RPBE run on Cu-for-Al substitution at the (112)[1-10] symmetric tilt grain boundary in the θ phase CuAl2, boundary-plane supercell of 0.83 nm² containing one antisite atom (remark: not checked against measurements) finished: segregation energy from a substitutional site in bulk CuAl2 (negative if bound) (most stable site) = -0.66 eV